formula  case  method  remark  thermodynamic energy threshold E$_{thr}$ at 0 K [eV]
gas-phase ion-pair formation e⁻ + TiCl3(OSiMe3) → TiCl3⁻ + OSiMe3⁺ (rearranged) + e⁻  -  ωB97M-V//ωB97X-D3(BJ)  not checked against measurements; far from the other functionals  8.39
gas-phase dissociative electron attachment e⁻ + Al(tBu) → Al⁻ + tBu  -  B2GP-PLYP-D3(BJ)//ωB97X-D3(BJ)  not checked against measurements  2.13
the gas-phase dissociative electron attachment e⁻ + ZrF4(NHMe2) → ZrF3(NHMe2)⁻ + F  -  r2SCAN-D4//ωB97X-D3(BJ)  not checked against measurements  6.49
the gas-phase dissociative electron attachment e⁻ + SnCpCl3 → SnCpCl2 + Cl⁻  -  B2GP-PLYP-D3(BJ)//ωB97X-D3(BJ)  not checked against measurements  0.08
gas-phase NH$_2$⁺ formation via e⁻ + GeH$_2$(NH$_2$) → GeH$_2$ + NH$_2$⁺ + 2e⁻  -  CCSD(T)//ωB97X-D3(BJ)  not checked against measurements  13.65
gas-phase NH$_3$⁺ formation via e⁻ + GaH$_3$(NH$_3$) → GaH$_3$ + NH$_3$⁺ + 2e⁻  -  r2SCAN-D4//ωB97X-D3(BJ)  not checked against measurements  10.82
gas-phase dissociative electron attachment e⁻ + FeCpCl(CO) → FeCp(CO) + Cl⁻  -  B2GP-PLYP-D3(BJ)//ωB97X-D3(BJ)  not checked against measurements; a ground state's spin is unsure; spin-contaminated  0.03
electron-impact ion-pair formation from gas-phase GeH$_3$(NH$_2$) giving GeH$_2$(NH$_2$)⁺ and H⁻  -  CCSD(T)//ωB97X-D3(BJ)  not checked against measurements  9.56
gas-phase ion-pair formation e⁻ + Ni(NMe2)2 → Ni(NMe2)⁺ + NMe2⁻ + e⁻  -  ωB97M-V//ωB97X-D3(BJ)  not checked against measurements; a ground state's spin is unsure  9.03
gas-phase dissociative ionization e⁻ + IrMeF2 → IrF2⁺ + CH3 + 2 e⁻  -  CCSD(T)//ωB97X-D3(BJ)  not checked against measurements  13.07
gas-phase dissociative ionization e⁻ + iPrOH → (CH3)2COH⁺ + H + 2 e⁻  parent molecule: isopropanol  CCSD(T)//ωB97X-D3(BJ)  -  10.16
gas-phase dissociative ionization e⁻ + CF3OCF=CF2 → CF2CFO⁺ + CF3 + 2 e⁻  parent molecule: perfluoro(methyl vinyl ether)  CCSD(T)//ωB97X-D3(BJ)  -  11.96
e + SnOBr → O + SnBr+ + 2e (dissociative ionization, gas phase)  -  B2GP-PLYP-D3(BJ)//ωB97X-D3(BJ)  not checked against measurements  10.32
the gas-phase dissociative ionization e⁻ + RhClBr2 → RhClBr⁺ + Br + 2 e⁻  -  PBE0-D3(BJ)//ωB97X-D3(BJ)  not checked against measurements; a ground state's spin is unsure  11.47
the gas-phase dissociative ionization e⁻ + HNEt2 → CH3CHNHCH2CH3 + H⁺ + 2 e⁻  parent molecule: diethylamine  r2SCAN-D4//ωB97X-D3(BJ)  -  17.24
gas-phase ion-pair formation e⁻ + ZrEtCl3 → ZrEtCl2⁺ + Cl⁻ + e⁻  -  B2GP-PLYP-D3(BJ)//ωB97X-D3(BJ)  not checked against measurements  8.38